Computed values

With r²SCAN0, we obtain for C6H8N2O2 (space group P21/c) (+1% biaxial strain in the (010) plane) a calculated direct band gap of 4.239 eV.
With HSE06 hybrid DFT, we obtain for LiLuNiPb (space group F-43m) (+1.5% biaxial strain in the (001) plane) a calculated direct band gap of 0.901 eV, a direction-averaged hole mass m_h (harmonic mean) of 0.176 m_0, a strain energy of 3.556 meV/atom and a mean in-plane stress (negative in compression) of 2.135 GPa.
Calculations on thiourea (CH4N2S) (space group P21/c) (at 4 GPa) with HSE06+D3 yield a calculated direct band gap of 5.314 eV and a direction-averaged hole mass m_h (harmonic mean) of 1.802 m_0.
Calculations on Mg2PbZnTe4 (space group Pm) with TPSSh yield a calculated direct band gap of 2.076 eV and a median ħω of optical transitions of 4.676 eV.
With MN12-SX, we obtain for F6 Fr2 Pd1 (space group Fm-3m) a calculated direct band gap of 5.609 eV and a median ħω of optical transitions of 14.93 eV.
With rev-vdW-DF2, we obtain for gamma-selenium dioxide (space group Pmc21) (+3.6% shear strain between [001] and [100]) a calculated direct band gap of 3.551 eV.
With HSE06 hybrid DFT, we obtain for Mg2Be4Se3Te3 (space group P3m1) a calculated direct band gap of 2.084 eV and a direction-averaged hole mass m_h (harmonic mean) of 0.449 m_0.
Calculations on Cd2 Mg1 S6 Zn3 (space group P3m1) (-1% biaxial strain in the (11-20) plane) with r2SCAN meta-GGA yield a calculated direct band gap of 1.973 eV.
With evGW@r²SCAN, we obtain for Cu2SnS2Te (space group Imm2) a calculated direct band gap of 0.190 eV.
With GW (G₀W₀@r²SCAN), we obtain for Br5 K3 Tl2 (space group I4/mmm) a calculated direct band gap of 4.363 eV.
With DD-RSH-CAM, we obtain for F6 Hf1 Zn1 (space group P-31c) a calculated direct band gap of 13.01 eV.
With N12, we obtain for C2H8ClN (space group C2/m) a calculated direct band gap of 5.775 eV.